First-principles data

Compound & Symmetry & System & expt. & Method & Remark & Result \\
\hline
Al-Ag compound Al$_3$Ag & No. 221 & (111) surface, 4.7 Å thick film & - & PBE & - & specific surface energy 0.7 J/m^2 \\
3R-MoSSe & R3m & sheet, 4 layers & - & LDA & - & energy of cleavage 0.4 J/m^2 \\
matlockite-type BaFCl & - & - & - & PBE & doubtful: it includes the strain energy of another functional's geometry & formation enthalpy -3.3 eV per atom \\
gadolinium zinc silicide (GdZnSi) & No. 187 & - & - & PET-OMat-S (machine-learned potential) & - & average volume per atom 20 A^3/atom \\
diamond cubic silicon (111) surface & - & film thickness: 9.5 Å, termination: H & - & PBE & - & surface energy referenced to the bulk and molecular H$_2$ 0.109 J/m^2 \\
Li-Ag compound LiAg$_2$ & No. 164 & (0001) surface, 20.4 Å thick film & - & PBE & - & mean distance to the closest neighbouring atom 2.762 angstrom; distance between the top and bottom atomic planes of the slab 18.04 angstrom; separation of the closest pair of atoms 2.742 angstrom \\
TiPtSe$_2$Te$_2$ & No. 156 & sheet, layer count 2 & - & rVV10+SOC & - & density of states within about 0.2 eV of the Fermi energy 0.407 states/eV per atom \\
tungsten digermanide & No. 139 & - & - & PBEsol & - & density of states within about 0.4 eV of the Fermi energy 0.270 states/eV per atom \\
4H-barium manganite & - & neutral barium vacancy defect (site 2 of 2), 40-atom supercell, referenced to the pure elements & - & PBEsol & not the ground state & defect formation enthalpy ΔH$_f$ 7.9 eV \\
ferroelectric LiTaO3 & R3c & (11-20) surface, 10.3 Å film & - & PBE & - & CBM depth below vacuum 3.4 eV \\
Ti4CN3 & R-3m & neutral C-on-N antisite (site 2 of 2), 32-atom cell & - & optB88-vdW & - & density of states within about 0.4 eV of the Fermi energy 0.350 states/eV per atom \\
face-centered cubic palladium (001) surface & - & 11.6 Å thick film & Pd (fcc, Fm-3m): mean surface energy = 2.1 J/m² & PET-OMat-S (machine-learned potential) & - & specific surface energy 1.5 J/m^2 \\